| Formula | Theory | Remark | Result |
|---|---|---|---|
| junction between AlGaN (Al fraction 0.4375) and InAlN (In fraction 0.125), pseudomorphic on In0.125Al0.875N(0001) | HSE06 with spin–orbit coupling | this method failed a lab check: barrier for holes | barrier height for holes going from Al0.4375Ga0.5625N to In0.125Al0.875N 0.153 eV |
| junction between KTaO3 and Ba0.5Pb0.5TiO3, pseudomorphic on KTaO3(001) | a dielectric-dependent hybrid with spin–orbit coupling | - | barrier height for holes going from KTaO3 to Ba0.5Pb0.5TiO3 -0.966 eV; computed bandgap of KTaO3 3.77 eV; computed bandgap of Ba0.5Pb0.5TiO3 2.58 eV |